Computed values

amorphous indium-zinc oxide (2:1 In:Zn), In atom (bonded to 6 O; 3.42 Å from the defect) at interstitial H (charge -1; as H on metal; nearest metals Zn at 1.6 Å, Zn at 2.4 Å, In at 2.7 Å, In at 3.3 Å and In at 3.4 Å) by r2SCAN (remark: not checked against measurements; a learned potential made the glass; usually not the lowest form at this charge; without the cell's charged background, about 0.2 eV higher per unit of positive charge; with the core hole its sign may differ) -> initial-state In 1s binding energy relative to the average for indium in the defect-free film -0.24 eV, ΔEB(In 1s, initial state) with respect to the same site in the defect-free cell 0.14 eV
hexagonal La2O3 (space group P-3m1), N on O's site next to Zr on La's site, in its lowest form at each charge by HSE06 (remark: the supercell may bias an open shell's anisotropy; not checked against measurements) -> dE_f/dε_∥ ((001) biaxial strain, tension positive, charge state +3, EF = E_VBM) -17 meV/%, strain derivative of the defect formation energy for uniaxial stress along [100] (tensile strain positive), charge state +3, EF at the VBM, minimum over defect orientations -25 meV/%, upper limit over orientations of the formation energy vs. tensile strain slope, uniaxial stress along [100], charge +3, Fermi energy at the valence band edge 14 meV/%
N_O+H near the a-SiO₂/a-InGaZnO₄ interface (model 2), at a depth of 6.4 Å in amorphous InGaZnO₄ from interface 1 by r2SCAN (remark: one site in one model; its depth differs with its charge; not checked against measurements) -> Eb(H) referenced to H interstitial 5.0 Å inside a-InGaZnO₄, bound > 0, EF = midgap of a-InGaZnO₄ 0.43 eV, Eb (positive if bound) vs. interstitial H 5.0 Å into amorphous InGaZnO₄, EF at the conduction band minimum of amorphous InGaZnO₄ 0.43 eV
ZnEt2 adsorbed on hydroxylated α-Al2O3(1-102), with 4.1 terminal OH and 4.1 bridging OH per nm², molecular adsorption, coverage 0.82 nm⁻² by RPBE-D3//r2SCAN+rVV10 (remark: not checked against measurements) -> Ead (negative values indicate attraction to the surface) -1.06 eV
wurtzite GaN with Fe on 4.17% of the cation sites, stress-free, one quasi-random Ga46Fe2N48 cell by LDA (remark: not checked against measurements) -> ε11^S (static, ⊥ c) 10.15, static dielectric constant along c at fixed strain 11.19
non-crystalline In–Ga–Zn oxide with [In]:[Ga]:[Zn] = 2:3:1, O atom (bonded to 2 In, 1 Ga and 1 Zn; 3.53 Å from the defect) at interstitial H (charge -1; as a hydroxyl; nearest metals Ga at 2.4 Å, Ga at 2.8 Å, Zn at 2.8 Å, In at 2.9 Å and In at 3.1 Å) by r2SCAN (remark: not checked against measurements; a learned potential made the glass; it may ionize in a larger cell; metals trap two of the electrons, and in HSE06 such forms are almost never as stable as charge +1; includes a lasting rearrangement of the glass; without the cell's charged background, about 0.2 eV higher per unit of positive charge; with the core hole its sign may differ) -> initial-state O 1s binding energy relative to the average for oxygen in the defect-free film -0.10 eV, ΔEB(O 1s, initial state) with respect to the same site in the defect-free cell 0.00 eV
amorphous indium-gallium oxide (1:1 In:Ga), O atom (neighbours Ga at 1.98 Å (which has 5 O), In at 2.15 Å (6 O), In at 2.17 Å (6 O), In at 2.25 Å (5 O); 2.03 Å from the defect) at an O vacancy holding one H (charge +1; as H on metal; the missing O was bonded to 2 In and 2 Ga; nearest metals Ga at 1.6 Å, In at 2.2 Å, In at 2.3 Å, Ga at 2.6 Å and Ga at 3.6 Å) by r2SCAN (remark: not checked against measurements; a learned potential made the glass; without the cell's charged background, about 0.2 eV higher per unit of positive charge; with the core hole its sign may differ) -> initial-state O 1s binding energy relative to the average for oxygen in the defect-free film 0.24 eV, ΔEB(O 1s, initial state) with respect to the same site in the defect-free cell 0.78 eV
aqueous cleavage of the Si-C bond of SiF3-CH=CH2 (a cluster model of a low-k film, as made or after a plasma) by HF, extra explicit waters: 3, etchant: 1 M, mechanism: associative by ωB97M-V/C-PCM//B3LYP-D4 (remark: this method missed its lab check) -> ΔG‡ at 25 °C (maximum rise in G from the reactants or any prior minimum) 114.8 kJ/mol, log10 of the Eyring rate constant per bond (s⁻¹) at 25 °C and 1 M etchant -7.3
SiH₃CH₃* splitting into CH₃* and SiH₃* on the (111) facet of C54-TiSi₂, Si-terminated, with 17.6 Ti per nm² preadsorbed, periodic surface cell of 1.36 square nanometres by RPBE//rev-vdW-DF2 (remark: the program warned about an electronic state; an adsorbed state may be short-lived; the barrier may be far too high, as the path may not begin at the reactant's lowest pose; the path may rise further; only an estimate, as no saddle converged; further bonds break past the saddle) -> reverse barrier height, Eb,rev, from products at infinite separation on the surface 1.89 eV
N DB (two Si backbonds) + H near the Si₃N₄/Si(001) interface, at a depth of 3.1 Å in amorphous Si₃N₄ from interface 1 by HSE06 (remark: one site in one model; a lower structure may be missing; not checked against measurements) -> energy change on passivation, with atoms exchanged with H₂ molecules and the Fermi level at the centre of the silicon band gap (negative if energy is released) -1.57 eV
clean, distorted cubic TaN(100) surface, N atom (bonded to 2 C and Ta, and to Ta of the surface; N-C 1.47 Å, N-Ta 2.49 Å, N-surface Ta 2.23 Å) of intact adsorbed Ta(NMe2)5, θ = 0.65 nm⁻² by r2SCAN+rVV10 (remark: the thin slab distorts; the surface is metastable, as it has a lower form; partly dissociated, with a bond stretched by over 18%) -> height relative to the topmost heavy atom of the surface before adsorption 1.7 Å
non-crystalline In–Ga–Zn oxide with [In]:[Ga]:[Zn] = 1:2:1, O atom (bonded to 2 In and 1 Ga; 3.21 Å from the defect) at an O vacancy (charge 0; the missing O was bonded to 2 In and 1 Ga; nearest metals Zn at 1.5 Å, Ga at 1.8 Å, In at 2.2 Å, In at 2.4 Å and In at 3.7 Å) by r2SCAN (remark: such values missed their lab check; a learned potential made the glass) -> NQCC C_Q for ¹⁷O 6.15 MHz, electric field gradient asymmetry parameter 0.06